Simulation summary

Calculations on As(Se) in a sheet of niobium(IV) selenide (As doping level: 5.56%) with PBEsol (remark: doubtful: the cells may differ in a second way, such as a distortion that only some of them made, so their differences needn't come from the stated change) yield a distance between the outermost atomic planes of 3.441 angstrom, a doped-site bond distance d_avg, averaged over the 3 nearest neighbours of 2.559 angstrom and a per-atom area change ΔA/A0 of -0.270 %.
With PBEsol, we obtain for P(Fe)× in a sheet of iron thiophosphate (30-atom supercell) a distance between the outermost atomic planes of 2.971 angstrom, an avg. 1NN radial relaxation around the defect (+ outward, − inward) of 0.154 angstrom and a largest host-atom relaxation distance of 0.175 angstrom.
With PBEsol, we obtain for Te(Br) in a sheet of aurous bromide (Te doping level: 25%) a distance between the outermost atomic planes of 3.614 angstrom, a doped-site bond distance d_avg, averaged over the 2 nearest neighbours of 2.544 angstrom and a per-atom area change ΔA/A0 of 11.07 %.
Calculations on v(Al)× in a sheet of aluminium nitride (32-atom supercell) with PBE yield a distance between the outermost atomic planes of 0.000 angstrom, an avg. 1NN radial relaxation around the defect (+ outward, − inward) of 0.104 angstrom and a largest host-atom relaxation distance of 0.104 angstrom.
Calculations on Te(S)× in a sheet of WHfSTe3 (36-atom supercell) with PBEsol yield a distance between the outermost atomic planes of 4.107 angstrom, an avg. 1NN radial relaxation around the defect (+ outward, − inward) of 0.002 angstrom and a largest host-atom relaxation distance of 0.082 angstrom.
With PBEsol, we obtain for a (100)-cut slab of MgFeF4 (~10 Å thick ({110} of the parent tetragonal lattice), outermost F replaced by H) a distance between the outermost atomic planes of 9.158 angstrom and a distance from a substituted site to the nearest host atom in the film of 1.852 angstrom.
With LDA, we obtain for a neutral Se vacancy (next to 2 Bi and 1 Sc) in a sheet of ScBiSSeTe (20-atom cell) a distance between the outermost atomic planes of 6.665 angstrom, an avg. 1NN radial relaxation around the defect (+ outward, − inward) of -0.010 angstrom and a largest host-atom relaxation distance of 0.338 angstrom.
With PBEsol, we obtain for Ge(Sn)× (next to 3 S and 3 Se) in a sheet of Sn2GeS2Se4 (27-atom supercell) a distance between the outermost atomic planes of 3.175 angstrom, an avg. 1NN radial relaxation around the defect (+ outward, − inward) of -0.117 angstrom and a largest host-atom relaxation distance of 0.143 angstrom.
Calculations on Sb substituting for S in a sheet of GeS (6.25% Sb) with r2SCAN yield a distance between the outermost atomic planes of 3.092 angstrom, a doped-site bond distance d_avg, averaged over the 3 nearest neighbours of 2.765 angstrom and a per-atom area change ΔA/A0 of -1.859 %.
Calculations on Ge substituting for Si in a sheet of SnSiTe (25% Ge) with PBEsol yield a distance between the outermost atomic planes of 7.751 angstrom, a doped-site bond distance d_avg, averaged over the 4 nearest neighbours of 2.647 angstrom and a per-atom area change ΔA/A0 of 2.610 %.
Calculations on As(Se) (site 4 of 8) in a sheet of SnGeSb4Se8 (As doping level: 6.25%) with PBE yield a distance between the outermost atomic planes of 10.72 angstrom, a doped-site bond distance d_avg, averaged over the 3 nearest neighbours of 2.781 angstrom and a per-atom area change ΔA/A0 of -1.044 %.
Calculations on an isolated sheet of H2CdO2 (space group #164) (1 ML) with r2SCAN+D3(BJ) yield a distance between the outermost atomic planes of 4.148 angstrom and an a-axis lattice constant of 3.509 angstrom.
Calculations on v(Te)× (6-fold site) in a sheet of Sb4S3SeTe2 (20-atom supercell) with PBEsol yield a distance between the outermost atomic planes of 6.938 angstrom, an avg. 1NN radial relaxation around the defect (+ outward, − inward) of -0.224 angstrom and a largest host-atom relaxation distance of 0.485 angstrom.
With PBEsol, we obtain for I(Te) in a sheet of BiSbSe2Te (I doping level: 25%) a distance between the outermost atomic planes of 7.222 angstrom, a doped-site bond distance d_avg, averaged over the 6 nearest neighbours of 3.272 angstrom and a per-atom area change ΔA/A0 of 2.615 %.
Calculations on a neutral Ga-on-Se antisite in a sheet of GaSe (36-atom cell) with r2SCAN yield a distance between the outermost atomic planes of 4.836 angstrom, an avg. 1NN radial relaxation around the defect (+ outward, − inward) of 0.153 angstrom and a largest host-atom relaxation distance of 0.181 angstrom.
With PBE, we obtain for Sb(S) in a sheet of hafnium(IV) sulfide (Sb doping level: 4.17%) a distance between the outermost atomic planes of 3.491 angstrom, a doped-site bond distance d_avg, averaged over the 3 nearest neighbours of 2.989 angstrom and a per-atom area change ΔA/A0 of 0.007 %.
Calculations on Sb substituting for Se in a sheet of In2SeS (under -1.2% of biaxial strain in its plane, 11.1% Sb) with PBEsol yield a distance between the outermost atomic planes of 5.850 angstrom, a doped-site bond distance d_avg, averaged over the 3 nearest neighbours of 2.829 angstrom and a per-atom area change ΔA/A0 of 0.000 %.
Calculations on Br substituting for Te (6-fold site) in a sheet of Sb2Te3 (8.33% Br) with PBE yield a distance between the outermost atomic planes of 7.365 angstrom, a doped-site bond distance d_avg, averaged over the 6 nearest neighbours of 3.230 angstrom and a per-atom area change ΔA/A0 of 1.472 %.
With PBE, we obtain for a neutral Sb-on-Se antisite (next to 1 Bi and 5 Sb) in a sheet of BiSb3Se2Te4 (20-atom cell) a distance between the outermost atomic planes of 7.345 angstrom, an avg. 1NN radial relaxation around the defect (+ outward, − inward) of 0.034 angstrom and a largest host-atom relaxation distance of 0.121 angstrom.
With PBE, we obtain for S(Ga)× in a sheet of gallium monosulfide (36-atom supercell) a distance between the outermost atomic planes of 5.310 angstrom, an avg. 1NN radial relaxation around the defect (+ outward, − inward) of 0.157 angstrom and a largest host-atom relaxation distance of 0.609 angstrom.
Calculations on P substituting for S (next to 1 Mo and 2 Ta) in a sheet of TaMoS4 (6.25% P) with PBE yield a distance between the outermost atomic planes of 3.147 angstrom, a doped-site bond distance d_avg, averaged over the 3 nearest neighbours of 2.440 angstrom and a per-atom area change ΔA/A0 of 0.031 %.
With PBEsol, we obtain for Nb(Mo) in a sheet of molybdenum(IV) selenide (Nb doping level: 8.33%) a distance between the outermost atomic planes of 3.367 angstrom, a doped-site bond distance d_avg, averaged over the 6 nearest neighbours of 2.560 angstrom and a per-atom area change ΔA/A0 of 0.541 %.
With PBE, we obtain for S(Ge)× (next to 2 S and 4 Se) in a sheet of Ge2TeSSe2 (36-atom supercell) a distance between the outermost atomic planes of 3.627 angstrom, an avg. 1NN radial relaxation around the defect (+ outward, − inward) of 0.015 angstrom and a largest host-atom relaxation distance of 0.146 angstrom.
Calculations on Te(Pb)× in a sheet of PbSiCTe (36-atom supercell) with PBEsol yield a distance between the outermost atomic planes of 4.426 angstrom, an avg. 1NN radial relaxation around the defect (+ outward, − inward) of -0.130 angstrom and a largest host-atom relaxation distance of 0.223 angstrom.
With PBEsol, we obtain for v(Te)× (next to 2 Bi and 1 Sb) in a sheet of BiSbTe3 (20-atom supercell) a distance between the outermost atomic planes of 7.389 angstrom, an avg. 1NN radial relaxation around the defect (+ outward, − inward) of -0.086 angstrom and a largest host-atom relaxation distance of 0.250 angstrom.
Calculations on v(Sb)× (next to 3 S and 3 Te) in a sheet of SnSb2S2Te2 (with -0.5% equibiaxial in-plane strain applied to a 28-atom cell) with PBEsol yield a distance between the outermost atomic planes of 10.06 angstrom, an avg. 1NN radial relaxation around the defect (+ outward, − inward) of 0.003 angstrom and a largest host-atom relaxation distance of 0.319 angstrom.
With PBEsol, we obtain for Se(Sb)× (next to 3 S and 3 Se) in a sheet of Sb2SSeTe (35-atom supercell) a distance between the outermost atomic planes of 7.045 angstrom, an avg. 1NN radial relaxation around the defect (+ outward, − inward) of 0.065 angstrom and a largest host-atom relaxation distance of 0.476 angstrom.
Calculations on a neutral W vacancy in a sheet of WMo2S6 (36-atom cell) with PBEsol yield a distance between the outermost atomic planes of 3.142 angstrom, an avg. 1NN radial relaxation around the defect (+ outward, − inward) of 0.037 angstrom and a largest host-atom relaxation distance of 0.048 angstrom.
Calculations on v(Ga)× in a sheet of gallium monotelluride (36-atom supercell) with PBEsol yield a distance between the outermost atomic planes of 5.151 angstrom, an avg. 1NN radial relaxation around the defect (+ outward, − inward) of -0.652 angstrom and a largest host-atom relaxation distance of 1.626 angstrom.
With PBE, we obtain for Al(Sn) in a sheet of ordered Sn0.5Ge0.5S (Al doping level: 12.5%) a distance between the outermost atomic planes of 8.748 angstrom, a doped-site bond distance d_avg, averaged over the 3 nearest neighbours of 2.368 angstrom and a per-atom area change ΔA/A0 of -2.310 %.
With PBE, we obtain for v(S)× (next to 1 Hf and 2 Zr) in a sheet of Hf2ZrS3Se3 (27-atom supercell) a distance between the outermost atomic planes of 3.367 angstrom, an avg. 1NN radial relaxation around the defect (+ outward, − inward) of 0.340 angstrom and a largest host-atom relaxation distance of 0.345 angstrom.
Calculations on Hf(Zr)× in a sheet of ordered Hf0.5Zr0.5Se2 (36-atom supercell) with PBEsol yield a distance between the outermost atomic planes of 3.155 angstrom, an avg. 1NN radial relaxation around the defect (+ outward, − inward) of -0.020 angstrom and a largest host-atom relaxation distance of 0.021 angstrom.